Simulation summary

When the reaction S (adatom) + Ge (top layer) → S (top layer) + Ge (adatom) (incorporation of an adatom) on clean Si(001)-2×1, with its top layer of Ge (2.36 nm² surface cell) is calculated with r²SCAN+rVV10, the Hirshfeld charge of the S atom (as an adatom) is -0.16 e and the Hirshfeld charge of the S atom (in the top layer) is -0.07 e.